Computed values

interstitial H atom in the vicinity of the a-Al<sub>2</sub>O<sub>3</sub>/a-Si<sub>3</sub>N<sub>4</sub> interface, d = 4.6 Å from interface 1 into a-Al<sub>2</sub>O<sub>3</sub>, bonding: 1 O (q = +1), 1 Al (q = -1) by HISS (remark: one site in one model; shallow levels aren't counted; its depth differs with its charge) -> equilibrium charge state for E<sub>F</sub> = E<sub>VBM</sub> of a-Si<sub>3</sub>N<sub>4</sub> 1 e, stable charge state at the CBM of amorphous Si<sub>3</sub>N<sub>4</sub> -1 e